First-principles data

* tetragonal InZn3Pd4Ba2 (P-4m2): r²SCAN ΔE_f -0.57 eV per atom
* Ni7Si (Fm-3m): r²SCAN ΔE_f -0.20 eV per atom
* tetragonal Ni3CoCa2Ge4 (P-4m2): r²SCAN ΔE_f -0.49 eV per atom
* BaCa2Zn6 (P6/mmm): r²SCAN ΔE_f -0.23 eV per atom
* tetragonal GdCsSe4 (P4/nbm): r²SCAN+rVV10 ΔE_f -1.37 eV per atom
* TaPt3Al2 (P4/mmm): r²SCAN ΔE_f -0.88 eV per atom
* monoclinic Zn3Cu2Ca4 (C2/m): r²SCAN ΔE_f -0.17 eV per atom
* cubic RhNb6Sb (Pm-3): r²SCAN ΔE_f -0.25 eV per atom
* orthorhombic Ni3Sr2Si2 (Pmma): r²SCAN ΔE_f -0.46 eV per atom
* YScPt2Sb2 (Pm): r²SCAN ΔE_f -1.32 eV per atom
* orthorhombic Pd10CaBa (Pmmm): r²SCAN ΔE_f -0.36 eV per atom
* monoclinic PuY2Sr3N6 (C2/m): r²SCAN ΔE_f -1.34 eV per atom
* rhombohedral CH6F6N3P (R-3m): r²SCAN+rVV10 ΔE_f -1.47 eV per atom
* Cs2Cu2ZrTe4 (C222): r²SCAN+rVV10 ΔE_f -0.91 eV per atom
* La3InSn6 (Cmmm): r²SCAN ΔE_f -0.67 eV per atom
* K3Sc2US6 (C2/m): r²SCAN ΔE_f -1.95 eV per atom
* monoclinic PuHg3S2Cl6 (C2/m): r²SCAN+rVV10 ΔE_f -1.17 eV per atom
* orthorhombic CdGdCsSe3 (Cmcm): r²SCAN+rVV10 ΔE_f -1.59 eV per atom
* tetragonal Bi2Ni2Pr (P4/nmm): r²SCAN ΔE_f -0.37 eV per atom
* orthorhombic PdRh2Zr3 (Cmmm): r²SCAN ΔE_f -0.72 eV per atom
* Sc4BBr3Cl2 (C2/m): r²SCAN ΔE_f -1.70 eV per atom
* hexagonal Cu2Ca (P6/mmm): r²SCAN ΔE_f -0.07 eV per atom
* trigonal Mo2RhCsO8 (P-3m1): r²SCAN ΔE_f -1.92 eV per atom
* Au3InBi (P21/m): r²SCAN ΔE_f -0.06 eV per atom